First-principles data

Compound & System & Functional & Length of the shortest bond between central As and ligand N [angstrom] & max. central atom-ligand distance d(As-N) [angstrom] & r(As-O) [angstrom] & Angle between two As–N bonds [degrees] & Smallest ∠(N–As–O) [degrees] & Largest nitrogen–arsenic–oxygen bond angle [degrees] \\
\hline
gaseous As(NEt2)2(OH) & name: bis(diethylamino)(hydroxy)arsine & ωB97X-D3(BJ) & 1.823 & 1.857 & 1.796 & 96 & 94 & 104 \\